Crystal & Symmetry & Theory & Result \\
\hline
K$_{2}$PdPuO$_{6}$ & I4/mmm & DFT-r2SCAN & μ_Pd 0.42 μB \\
CoPt$_{8}$ & I4/mmm & DFT-r2SCAN & μ_Co 2.35 μB \\
LaTiPt2Zn & I-4m2 & DFT-r2SCAN & μ_La 0.04 μB; μ_Ti 0.27 μB \\
ScTi$_{2}$Ni$_{2}$ & P4/mbm & DFT-r2SCAN & μ_Sc 0.16 μB; μ_Ti 0.06 μB; μ_Ni 0.06 μB \\
Fe2TiAl & P4/mmm & DFT-r2SCAN & μ_Fe 2.08 μB; μ_Ti -0.85 μB; μ_Al -0.10 μB \\
InPu$_{2}$Cl$_{6}$ & P$\bar{3}$1m & r2SCAN+rVV10 & μ_Pu 5.08 μB \\
Ca$_{2}$Mn$_{2}$Ni$_{15}$ & R$\bar{3}$m & DFT-r2SCAN & μ_Ca -0.05 μB; μ_Mn 3.73 μB \\
Sr6YMn(BO3)6 & P-1, No. 2 & r2SCAN+U & μ_Mn 3.39 μB \\
Li2AgNp3S8 & R3m & DFT-r2SCAN & μ_Ag -0.04 μB \\
NaTl$_{2}$TiF$_{6}$ & I4/mmm & r2SCAN+U & μ_Ti 0.71 μB \\
CaMnAmTiO6 & Pc & r2SCAN+U & μ_Mn -3.26 μB; μ_Am 5.37 μB \\
C$_{6}$H$_{12}$CuN$_{4}$OS$_{2}$ & Cc & r2SCAN+rVV10 & μ_Cu 0.65 μB \\
CaRhBi$_{2}$ & P4/nmm & r2SCAN+rVV10 & μ_Rh 0.33 μB \\
Ni8Rh & I4/mmm & DFT-r2SCAN & μ_Rh 0.86 μB \\
MnGa2SbO8 & Cmmm & r2SCAN+U & μ_Mn 2.56 μB \\
MnMoF6 & R-3 & r2SCAN+U & μ_Mn 4.26 μB; μ_Mo -1.10 μB \\